Simulation summary

* diamond cubic silicon, substitutional Y impurity, total spin moment of 0 μB in the +1 charge state and 1 μB in the 0 charge state: HISS (remark: one vibration describes it poorly; from an extrapolated curve; such barriers missed their lab check, and real ones can be far lower) classical capture barrier from the configuration-coordinate curves (hole capture at charge 0) 0.01 eV
* wurtzite gallium(III) nitride (P63mc, hexagonal), N monovacancy, total spin moment of 0 μB in the +3 charge state and 1 μB in the +2 charge state: HISS (remark: one charge is never the lowest (negative U); from an extrapolated curve; such barriers missed their lab check, and real ones can be far lower) classical capture barrier from the configuration-coordinate curves (electron capture at charge +3) 1.24 eV